Calculated properties

PBEsol on HSE06 geometries predicts that the C-vacancy pair (CAl–VO) in sapphire (aluminium oxide) (q = 0, S = 1/2, approximately C1 symmetry) (remark: this charge is never the stable one) has a net spin magnetization summed over all Al sites of 0.08 electrons, a net spin magnetization summed over all C sites of 0.71 electrons and a net spin magnetization summed over all O sites of 0.21 electrons. r²SCAN on HSE06 geometries predicts that a Si substitutional on N (SiN) in 2H-aluminum nitride (q = 0, S = 1/2, approximately C1 symmetry) has a net spin magnetization summed over all Al sites of 0.25 electrons, a net spin magnetization summed over all N sites of 0.28 electrons and a net spin magnetization summed over all Si sites of 0.46 electrons.